a-Si25.1Ba8.9Na4.6O61.4; r²SCAN+rVV10 (remark: a learned potential made the glass); material density: 3.208 g/cm³; E: 48.2 GPa; average cation coordination: 4.87; mean nearest-neighbour bond distance: 2.120 Å; per-atom formation energy: -3.01 eV atom⁻¹
amorphous As19S81; r²SCAN+D3 (remark: a learned potential made the glass); theoretical bandgap without tail states: 2.22 eV
amorphous B51Al29Si20 oxide; r²SCAN+rVV10 (remark: a learned potential made the glass); material density: 2.238 g/cm³; E: 56.9 GPa; average cation coordination: 3.58; mean nearest-neighbour bond distance: 1.563 Å; per-atom formation energy: -2.79 eV atom⁻¹
a-Si21.6Mg15.7Ba2O60.8; r²SCAN with HSE06's shift (remark: a learned potential made the glass); theoretical optical band gap (Tauc): 6.10 eV; n at 633 nm: 1.577
amorphous Ge16Se84; r²SCAN with HSE06's shift (remark: a learned potential made the glass; this method failed a lab check: Tauc gap, between like materials); theoretical optical band gap (Tauc): 1.64 eV
a-Si32.5Sr10.8O18.7N38; r²SCAN+rVV10 (remark: a learned potential made the glass); material density: 3.370 g/cm³; E: 121 GPa; average cation coordination: 4.75; mean nearest-neighbour bond distance: 2.083 Å; per-atom formation energy: -1.79 eV atom⁻¹
a-Si26.5Al7.1Li1.8O64.6; r2SCAN (remark: a learned potential made the glass); zero-frequency dielectric constant: 4.91
a-Hf27.2Y12.8O32.4N27.6; r²SCAN+rVV10 (remark: a learned potential made the glass); material density: 8.376 g/cm³; E: 141 GPa; average cation coordination: 5.78; mean nearest-neighbour bond distance: 2.196 Å; per-atom formation energy: -2.79 eV atom⁻¹